HfO2 (#29), complex formed by a vacant O site and a Ti-on-Hf substitution, most stable configuration of each charge state
functional: r²SCAN
remark: its two charges lie on unlike sites or axes; not checked against measurements
(+1/+2) level relative to the valence band maximum: 2.78 eV
rate of change with pressure of E_T − E_V for the (+2/+1) level: 6 meV/GPa
rate of change with pressure of E_C − E_T for the (+2/+1) level: 5 meV/GPa